Simulation summary

| crystal | symmetry | system | theory | remark | result |
|---|---|---|---|---|---|
| Fe13Ni | Amm2, no. 38 | -0.75% biaxial strain in the (100) plane | PBEsol | doubtful | cell parameter a 3.890 Å; lattice constant b 2.402 Å; c-axis length 29.53 Å; mass per unit volume 9.443 g/cc; mean NN distance 2.388 Å; shortest Fe nearest-neighbour distance 2.376 Å |
| LaYIr2Zn | Pmmn | at 1.5 GPa | r2SCAN | - | cell parameter a 5.879 Å; lattice constant b 8.424 Å; c-axis length 8.374 Å; mass per unit volume 10.85 g/cc; mean NN distance 2.723 Å; shortest Ir nearest-neighbour distance 2.544 Å |